formula; functional; zero-phonon line energy [eV]
OV (q = 0) in zinc-blende SiC with Ge in three cap positions and strain components (+0.3%, +0.3%, −2%); ΔSCF r2SCAN; 1.058